When an O atom (bonded to 3 Ga at 1.85 to 1.90 Å) (the lower in coupling of 2 such) in Ga2O3 with an amorphous structure (defect-free, melt-quenched sample 3) is calculated with LAK on r2SCAN geometries (remark: such values missed their lab check; a learned potential made the glass), the ¹⁷O quadrupolar coupling constant C_Q is 4.21 MHz.
We ran PBEsol on wurtzite AlN with zirconium substituted on 6.25% of cation sites and a compensating cation-vacancy concentration of 2.08% of cation sites ((0001) thin film under 0% biaxial strain, one quasirandom Al44Zr3N48 supercell) (remark: not checked against measurements) and found that its open-circuit LA velocity along c, v_L^D is 9.84 km/s.
We ran ωB97M-V//ωB97X-D3(BJ) on the gas-phase fragmentation of the rearranged RuOBr4⁺ cation to Br⁺ and neutral RuOBr3 (remark: not checked against measurements) and found that its energy of dissociation at 0 K is 3.36 eV.
We ran RPBE//rev-vdW-DF2 on TiF4(ads) → TiF3(ads) + F(ads) on Al-terminated Al3Ti(110) and found that its activation energy (E_a) relative to the adsorbed reactant state is 0.93 eV and its E_a,app (from the gas-phase reactant) is -0.31 eV.
When the reaction AsH3(g) → AsH2* + H* (dissociative adsorption; AsH2 goes to the Si atom and H to the Ge atom) at two bonded surface atoms (bare Si and bare Ge) on otherwise H-covered Si(110) (1.25 nm² cell) is calculated with transition-state theory on RPBE//r2SCAN+rVV10 (remark: r2SCAN+rVV10 missed its lab check on barriers), the log₁₀ of the rate of crossing the barrier from the gas, per free site, in s⁻¹, at p = 1 Torr and T = 400 °C is -1.0, the log₁₀ of the rate of crossing the barrier from the gas, per free site, in s⁻¹, at p = 1 Torr and T = 600 °C is -0.2, the log₁₀ of the rate of crossing the barrier from the gas, per free site, in s⁻¹, at p = 1 Torr and T = 800 °C is 0.4 and the log₁₀ of the rate of crossing the barrier from the gas, per free site, in s⁻¹, at p = 1 Torr and T = 1000 °C is 0.8.
We ran CCSD(T)//ωB97X-D3(BJ) on electron-impact ion-pair formation from gas-phase BCl(OH)2 giving B(OH)2⁺ and Cl⁻ (remark: not checked against measurements) and found that its 0 K thermochemical limit for the reaction is 8.48 eV.
We ran scalar-relativistic r2SCAN on a neutral As atom interacting with a neutral Zr atom in vacuum (lowest-lying state found, unrestricted orbitals) and found that its net number of unpaired electrons at 0.7 Å is 1, its net number of unpaired electrons at 0.8 Å is 1, its net number of unpaired electrons at 0.9 Å is 1, its net number of unpaired electrons at 1 Å is 1, its net number of unpaired electrons at 1.1 Å is 3 and its net number of unpaired electrons at 1.2 Å is 3.
We ran PBEsol ΔSCF on r2SCAN+rVV10 geometries on an O atom (bonded to Mo, and to Ir of the surface) of intact adsorbed MoO2Cl2 on p(2×2)-O/Ir(111) (0.25 ML, fcc hollow) (adsorbate coverage of 0.98 per nm²) (remark: not checked against measurements; a bond of the surface opens) and found that its O 1s core-electron binding energy shift (ΔCEBE) relative to O bound to Mo in an isolated MoO2Cl2 molecule once the adsorbate-free substrate's work function is added is -2.71 eV.
When electron-impact ion-pair formation from gas-phase CoF2(OH) giving CoF(OH)⁺ and F⁻ is calculated with ωB97M-V//ωB97X-D3(BJ) (remark: not checked against measurements), the 0 K thermochemical limit for the reaction is 9.94 eV.
We ran PBE0-D3(BJ)//ωB97X-D3(BJ) on the gas-phase dissociative ionization e⁻ + TiCpH → TiCp⁺ + H + 2 e⁻ (remark: not checked against measurements) and found that its 0 K thermochemical limit for the reaction is 8.53 eV.
We ran rev-vdW-DF2//r2SCAN+rVV10 on dicarbonyl(methylcyclopentadienyl)(nitrosyl)molybdenum adsorbed on a full inhibitor layer of acetylacetone (enol) (bound by Hacac + NH2* → C5H7O2* + NH3; 3.4 per nm²) on a-Si3N4 surface bearing 4.3 NH2 groups and 4.3 NH groups per nm² (simulation cell cross-section 1.16 nm²) (remark: not checked against measurements; one patch of a glass that a learned potential made; the slab has a lower form) and found that its non-dissociative adsorption energy (negative if bound) is -0.56 eV.
We ran r2SCAN+rVV10 on the band of the O-H stretch of weakly hydrogen-bonded OH bonded to Si (the lower in wavenumber of 2 such; one mode per cell) at the reacting site before the step O-HfCl3* + NH3 → O-HfCl2(NH2)* + HCl (earlier: HfCl4 binds at O-H and loses Cl as HCl) on α-cristobalite SiO2(101) surface with 4.9 single silanol groups per nm² (supercell cross-section 1.6 nm²) and found that its mean bond length ⟨r⟩ of the stretching bonds is 0.969 Å, its bond-parallel Cartesian force constant k_∥ between the two bonded atoms is 45.3 eV/Å² and its H···Cl hydrogen-bond length is 2.26 Å.
We ran rev-vdW-DF2 on the W(100) slab with a single Cu-for-W substitution at 3.1 Å depth (remark: this method missed its lab check on pure metals) and found that its formation energy of substitutional Cu on the W site (referenced to the elemental solids) is 1.54 eV and its impurity segregation energy, E(this site) − E(same site type 4.6 Å deep) is -0.10 eV.
When CH3C(C)CHC(C)CH3* → CH3C(C)CH* + CH3CC* on Ru(0001) precovered with 9.8 O atoms/nm² (cell cross-section 1.02 nm^2) is calculated with optB88-vdW//rev-vdW-DF2 (remark: not checked against measurements), the reaction energy for separately adsorbed reactants and products is 1.33 eV.
We ran ωB97M-V/SMD//B3LYP-D4 on aqueous SiH3-OSiH3 (before any attack on the bond shown by the dash) and found that its Si–O(leaving group) Wiberg bond index is 0.73, its intrinsic atomic orbital partial charge on the central silicon atom is 1.05 e, its IAO charge q(O) of the leaving atom is -1.02 e, its highest occupied MO energy is -10.886 eV and its E(LUMO) (may correspond to a diffuse state) is 0.977 eV.
When substitutional zirconium on the strontium site in cubic TiSrO3 in No. 221 is calculated with r2SCAN, the Bader charge of the Zr atom in charge state +2 is 2.64 e.